Simulation summary

BEEF-vdW predicts that monoclinic KCuGaF₆ in C2 has a theoretical band gap of 0.6 eV.
r²SCAN gives Cd3STe2 in Imm2 a unit cell dimension a of 4.486 angstrom, a unit-cell parameter b of 13.46 angstrom, a cell parameter along the c axis of 6.291 angstrom, a calculated density of 5.458 g/cm³, a mean nearest-neighbour (NN) spacing of 2.651 angstrom and a minimum first-shell coordination distance d_min of Cd of 2.552 angstrom.